First-principles data

## Au2SrGeS2Se2 (C2)
HISS results
computed band gap: 2.30 eV

## Ga2Au2Ir2TiHf (P-4m2)
r²SCAN results
computed band gap: 0.00 eV

## PbCd5S4Se2 (P3m1)
LDA results
computed band gap: 0.72 eV

## V2InAlO8 (C2/m)
GW (G0W0@r2SCAN) results
computed band gap: 5.34 eV